1. PdNiSi4 (R-3m): r2SCAN+rVV10 density of states within about 0.2 eV of the Fermi level 0.314 states/eV per atom
2. TaSnS4 (P2/m), on the lattice of TaPtS4: rev-vdW-DF2 density of states within about 0.2 eV of the Fermi level 0.392 states/eV per atom
3. Ag6ZnSi (Pmm2), +2.25% biaxial strain in the (001) plane, other dimensions held: WC density of states within about 0.2 eV of the Fermi level 0.248 states/eV per atom, energy relative to the unstrained cell 12.75 meV/atom, mean in-plane stress, positive in tension 5.046 GPa
4. TiMoSi4 (F222), +4.5% uniaxial strain along [001]: DFT-PBE density of states within about 0.2 eV of the Fermi level 0.387 states/eV per atom, energy relative to the unstrained cell 23.87 meV/atom, uniaxial stress, positive in tension 11.68 GPa
5. L12 GaNi3: DFT-PBE density of states within about 0.2 eV of the Fermi level 0.901 states/eV per atom, mean Fermi velocity 2.389 10⁵ m/s, spin polarisation near the Fermi level -40.24 %, largest spin moment on one atom 0.266 μB
6. NbWMoS6 (Cm), +3% biaxial strain in the (010) plane, other dimensions held: r2SCAN+D3(BJ) density of states within about 0.2 eV of the Fermi level 0.282 states/eV per atom, energy relative to the unstrained cell 13.30 meV/atom, mean in-plane stress, positive in tension 3.871 GPa
7. Ir6Pt (R-3m), +1% uniaxial strain along [0001]: DFT-PBE density of states within about 0.2 eV of the Fermi level 1.105 states/eV per atom, energy relative to the unstrained cell 2.278 meV/atom, uniaxial stress, positive in tension 4.951 GPa
8. Pb5GeSi2 (Cm), on the lattice of Sn5GeSi2: DFT-PBEsol density of states within about 0.2 eV of the Fermi level 0.135 states/eV per atom
9. TaMoS4 (Cm), -1.5% biaxial strain in the (100) plane: DFT (LDA) density of states within about 0.2 eV of the Fermi level 0.460 states/eV per atom, energy relative to the unstrained cell 7.083 meV/atom, mean in-plane stress, positive in tension -4.458 GPa
10. VZrSe4, atomically thin sheet: DFT-PBE density of states within about 0.2 eV of the Fermi level 0.502 states/eV per atom, spin polarisation near the Fermi level 81.18 %, largest spin moment on one atom 1.221 μB
11. TaMoSe4 (P-6m2), -0.8% uniaxial strain along [11-20]: DFT-PBEsol density of states within about 0.2 eV of the Fermi level 0.423 states/eV per atom
12. Pt2SSeTe2 (Pm), +2% biaxial strain in the (001) plane: r2SCAN+rVV10 density of states within about 0.2 eV of the Fermi level 0.264 states/eV per atom, energy relative to the unstrained cell 5.159 meV/atom, mean in-plane stress, positive in tension 1.887 GPa
13. Sr2WReO6 (Fm-3m): vdW-DF-C09 density of states within about 0.2 eV of the Fermi level 0.300 states/eV per atom
14. PdNiGeSi (Pmn21), +1.6% biaxial strain in the (001) plane: DFT-PBEsol density of states within about 0.2 eV of the Fermi level 0.259 states/eV per atom, energy relative to the unstrained cell 5.063 meV/atom, mean in-plane stress, positive in tension 3.647 GPa
15. In2Al2PAs3 (R3m), -0.8% biaxial strain in the (11-20) plane: DFT-r2SCAN density of states within about 0.2 eV of the Fermi level 0.415 states/eV per atom, energy relative to the unstrained cell 0.827 meV/atom, mean in-plane stress, positive in tension -0.920 GPa
16. BAs (P63/mmc): DFT-PBEsol density of states within about 0.2 eV of the Fermi level 0.310 states/eV per atom, mean Fermi velocity 11.33 10⁵ m/s, energy relative to the zinc blende structure 943.0 meV/atom
17. CaSrMn2O6 (P4/mmm): DFT-PBE (remark: not the ground state; doubtful) density of states within about 0.2 eV of the Fermi level 0.224 states/eV per atom, spin polarisation near the Fermi level 80.66 %
18. ReRh (P4/mmm), +1% uniaxial strain along [110]: DFT-PBE density of states within about 0.2 eV of the Fermi level 0.964 states/eV per atom, mean Fermi velocity 4.973 10⁵ m/s, energy relative to the unstrained cell 1.536 meV/atom, uniaxial stress, positive in tension 3.313 GPa
19. Cr2CO (R-3m): DFT-PBE (remark: not the ground state) density of states within about 0.2 eV of the Fermi level 0.915 states/eV per atom, mean Fermi velocity 1.929 10⁵ m/s, spin polarisation near the Fermi level 66.30 %, largest spin moment on one atom 1.484 μB
20. FeB-type HfSi (Pnma), +2.4% biaxial strain in the (100) plane, other dimensions held: RPBE density of states within about 0.2 eV of the Fermi level 0.226 states/eV per atom
21. alpha-Ta2C (P-3m1), at 20 GPa: DFT-PBEsol density of states within about 0.2 eV of the Fermi level 0.230 states/eV per atom
22. TlAlBi2 (P4/mmm): DFT-PBEsol density of states within about 0.2 eV of the Fermi level 0.534 states/eV per atom
23. CdTaO3 (Pm-3m): WC density of states within about 0.2 eV of the Fermi level 0.390 states/eV per atom
24. PbSn (Pmma): DFT-PBEsol density of states within about 0.2 eV of the Fermi level 0.187 states/eV per atom, mean Fermi velocity 6.511 10⁵ m/s
25. Si7C3 (R3m), +1.5% biaxial strain in the (0001) plane, other dimensions held: DFT-PBE density of states within about 0.2 eV of the Fermi level 0.192 states/eV per atom, mean in-plane stress, positive in tension 3.240 GPa
26. TaSe2, atomically thin sheet, +1% biaxial strain in its plane: DFT-PBEsol density of states within about 0.2 eV of the Fermi level 0.795 states/eV per atom, energy relative to the unstrained cell 2.481 meV/atom, mean in-plane stress, positive in tension 1.343 N/m
27. Mo3RuNi2Si3 (P3m1), +1% biaxial strain in the (0001) plane: DFT (LDA) (remark: doubtful) density of states within about 0.2 eV of the Fermi level 0.298 states/eV per atom
28. NiAgCu2 (R-3m): DFT-PBE density of states within about 0.2 eV of the Fermi level 0.540 states/eV per atom, mean Fermi velocity 5.420 10⁵ m/s, spin polarisation near the Fermi level -11.58 %, largest spin moment on one atom 0.149 μB
29. Pt2Ge (P63/mmc), at 6 GPa: DFT (LDA) density of states within about 0.2 eV of the Fermi level 0.682 states/eV per atom
30. SrCePdO4 (I4mm), on the lattice of SrCeNiO4: rVV10 (remark: doubtful) density of states within about 0.2 eV of the Fermi level 0.981 states/eV per atom
31. Ti5Nb (Pmm2), -1% biaxial strain in the (001) plane: DFT-PBEsol density of states within about 0.2 eV of the Fermi level 1.182 states/eV per atom, energy relative to the unstrained cell 3.148 meV/atom, mean in-plane stress, positive in tension -2.413 GPa
32. ScTiN2 (P4/mmm), at 15 GPa: rSCAN density of states within about 0.2 eV of the Fermi level 0.260 states/eV per atom, mean Fermi velocity 7.155 10⁵ m/s